At the rev-vdW-DF2 level, the SiF4* → SiF3* + F* step on the Ni-terminated δ-Ni2Si(100) slab (axes b < a < c) (remark: not checked against measurements) shows a reaction energy (each species adsorbed separately) of -0.18 eV.

At the optB88-vdW//rev-vdW-DF2 level, the reaction Ru(CH2CHCHCH2)(PhEt)* → Ru(CH2CHCHCH2)* + PhEt* on Ru(10-15) (PhEt: ethylbenzene) (remark: this method puts whole depositions too far uphill) shows a reaction energy (each species adsorbed separately) of -1.52 eV.

According to rev-vdW-DF2, the reaction MoHO2F* + H* → MoO2F* + H2* on the Mo(110) surface (remark: this method puts whole depositions too far uphill) has a reaction energy (each species adsorbed separately) of 0.80 eV.

At the rev-vdW-DF2 level, MoO2Cl2(a) + Si(a) → MoO2Cl(a) + SiCl(a) on Mo5Si3(110) (Si-terminated) (remark: this method puts whole depositions too far uphill) shows a reaction energy (each species adsorbed separately) of -0.64 eV.

According to r2SCAN+rVV10, the reaction SiH2Cl2 → SiH2Cl* + Cl* (dissociative adsorption) on clean (111) surface of Ir (cell cross-section 1.02 nm² parallel to the surface) (remark: not checked against measurements; other bonds change too) has a reaction energy (from the separated reactants to the product) of -2.68 eV.

At the r2SCAN+rVV10//rev-vdW-DF2 level, the reaction AlI* → Al* + I* on Al-terminated γ-TiAl(110) (remark: this method puts whole depositions too far uphill; the slab's lower magnetic state isn't used) shows a reaction energy (each species adsorbed separately) of 0.89 eV.

At the RPBE//rev-vdW-DF2 level, the decomposition of chemisorbed or physisorbed CH3CH2CH2CH2 to surface-bound CH3CH2CH2CH and H on N/Ti-terminated TiN(100) (remark: not checked against measurements) shows a reaction energy (each species adsorbed separately) of 1.55 eV.

At the ωB97M-V//r2SCAN+rVV10 level, the reaction O-H* + Ru(EtCp)2 → O-Ru(EtCp)* + EtCpH (Ru(EtCp)2 = bis(ethylcyclopentadienyl)ruthenium) at a full inhibitor layer of benzotriazole (bound by benzotriazole + OH* → C6H4N3* + H2O; 2.1 per nm²) on amorphous SiO2 with 4.1 OH per nm² (1.45 nm² cell) (remark: not checked against measurements; one patch of a glass that a learned potential made; the slab has a lower form) shows a reaction energy (from the separated reactants to the adsorbed products) of 0.71 eV.

At the r2SCAN+rVV10 level, the reaction Si2H5* + H* → SiH2* + SiH4(g) (elimination from an adsorbed fragment; the group's SiH3 leaves with the other site's H, and its Si atom bonds to that site) at two bonded surface atoms (Ge-Si2H5 and Ge-H) on otherwise hydrogen-terminated Si(110) surface (calculated in a cell of 1.25 square nanometers) (remark: not checked against measurements) shows a reaction energy (to the separated products) of 1.56 eV, a reaction energy (to the adsorbed products, before desorption) of 1.39 eV and a desorption energy of the gaseous product of 0.17 eV.

According to optB88-vdW//rev-vdW-DF2, the reaction AlH3(N(CH3)3)* → AlH3* + N(CH3)3* on Al-terminated Al3Ta(110) (remark: this method puts whole depositions too far uphill) has a reaction energy (each species adsorbed separately) of -0.26 eV.

According to optB88-vdW//rev-vdW-DF2, the reaction Mo(N(CH3)2)3(NH2)* → Mo(HN(CH3)2)(N(CH3)2)2(NH)* on Mo/N-terminated β-Mo2N(001) (remark: this method puts whole depositions too far uphill) has a reaction energy (each species adsorbed separately) of 0.04 eV.

At the r2SCAN+rVV10 level, the reaction MoO2Cl* → MoO2* + Cl* (further dissociation; following MoO2Cl2 → MoO2Cl* + Cl*; the grafted Mo is bonded to four Co of the surface) on clean (0001) surface of Co (cell cross-section 0.84 nm² parallel to the surface) (remark: not checked against measurements) shows a reaction energy of 0.51 eV.

According to rev-vdW-DF2, the reaction dmap* → CH3N(CH3)CH2C(CH3)O* + H* on Ni/Si-terminated NiSi(111) (dmap: 1-dimethylamino-2-propoxide) (remark: not checked against measurements) has a reaction energy (each species adsorbed separately) of -0.32 eV.

According to RPBE//rev-vdW-DF2, Al(C2H5)Br(ads) → AlBr(ads) + C2H5(ads) on Al3Ti(110) with Al termination (remark: this method puts whole depositions too far uphill) has a reaction energy (each species adsorbed separately) of 0.36 eV.

At the RPBE//rev-vdW-DF2 level, the reaction TaNF2* → TaNF* + F* on N-terminated ε-TaN(10-11) (remark: this method puts whole depositions too far uphill) shows a reaction energy (each species adsorbed separately) of -0.29 eV.

According to optB88-vdW//r2SCAN+rVV10, the reaction O-H* + Hf(MeCp)2Me(OMe) → O-Hf(MeCp)2Me* + MeOH (Hf(MeCp)2Me(OMe) = methoxo(methyl)bis(methylcyclopentadienyl)hafnium) on beta-Si3N4 (0001) with 6.0 OH and 6.0 NH groups per nm² (cell footprint 1.50 nm²) (remark: not checked against measurements; the slab has a lower form) has a reaction energy (from the separated reactants to the adsorbed products) of -0.79 eV, a reaction energy (from the separated reactants to the separated products) of -0.59 eV, a reaction energy (from the separated reactants to the separated products, with the surface annealed) of -0.69 eV and a desorption energy of the gaseous product of 0.20 eV.

At the RPBE//rev-vdW-DF2 level, the reaction Rh(hfac)* + H* → Rh* + Hhfac* on Rh(111) (Hhfac: hexafluoroacetylacetone (enol), hfac: hexafluoroacetylacetonate) (remark: this method puts whole depositions too far uphill) shows a reaction energy (each species adsorbed separately) of 0.22 eV.

At the optB88-vdW//rev-vdW-DF2 level, the reaction Rh(C2H5)(CO)2* + H* → Rh(CO)2* + C2H6* on the Al/Rh-terminated RhAl(110) surface (remark: this method puts whole depositions too far uphill) shows a reaction energy (each species adsorbed separately) of -0.59 eV.

At the rev-vdW-DF2 level, Ir(C2H4)2* decomposition to Ir(C2H4)* + C2H4* on an Si-terminated IrSi(011) slab with axes labelled so that b < a < c (remark: this method puts whole depositions too far uphill) shows a reaction energy (each species adsorbed separately) of 0.09 eV.

At the RPBE//rev-vdW-DF2 level, the elementary step CH3CH* + * → CH3C* + H* on RuAl(100) with Al termination (remark: not checked against measurements) shows a reaction energy (each species adsorbed separately) of 0.88 eV.

At the r2SCAN+rVV10 level, the reaction OH* + H* → H2O(g) (recombinative desorption) at two neighbouring top atoms (Ga-OH and Ga-H) on H-passivated GaN(0001), except at the reaction site (fractional H surface coverage 0.75, slab supercell with 1.05 nm² surface area per side) (remark: not checked against measurements) shows a reaction energy (to the separated products) of 2.84 eV, a reaction energy (to the adsorbed products, before desorption) of 1.60 eV and a desorption energy of the gaseous product of 1.24 eV.

At the PBE0-D3(BJ) on r2SCAN+rVV10 geometries level, the reaction Zr-O + H2O → Zr-OH + H-O of one molecule with one Zr-O bond in amorphous Zr2Al2O7 (at one 2.28 Å bond picked as typical, with the attacked Zr bonded to 8 O, and the leaving O to 2 Al and 2 Zr at angles of 99°, 102° and 135° to the bond) (remark: the same calculation in r2SCAN+rVV10 missed its lab check on reaction energies; a learned potential made the glass; other bonds change too; the search is unsure in glasses with a metal; the attacked bond doesn't fully break) shows a reaction energy (from the free gas and the empty glass, negative if favourable) of 1.38 eV.

According to HSE06-D3(BJ)//r2SCAN+rVV10, the reaction CH3* + H* → CH4(g) (recombinative desorption) at two top atoms that surface each other across a trough (Si-CH3 and Si-H) on otherwise H-passivated Si(110) surface (cell cross-section 1.25 nm² parallel to the surface) (remark: not checked against measurements) has a reaction energy (to the separated products) of 2.00 eV, a reaction energy (to the adsorbed products, before desorption) of 1.87 eV and a desorption energy of the gaseous product of 0.13 eV.

According to optB88-vdW//r2SCAN+rVV10, the reaction HfCp(NMe2)3 → Hf(C5H5)(NMe2)2* + NMe2* (HfCp(NMe2)3 = (cyclopentadienyl)tris(dimethylamido)hafnium) at a full inhibitor layer of ethanol (bound by EtOH → C2H5O* + ½ H2; 4.7 per nm²), less one molecule per cell, on bare copper(111) (cell footprint 1.48 nm²) (remark: not checked against measurements; a product has no bond to the surface, and might desorb; includes a rearrangement of the surface; the inhibitors move aside, over an unknown barrier) has a reaction energy (from the separated reactants to the adsorbed products) of -1.13 eV.